First-principles data

[AM05] TiW in No. 65 (remark: doubtful: it includes the strain energy of another functional's geometry): energy relative to the Fd-3m order = 14.60 meV/atom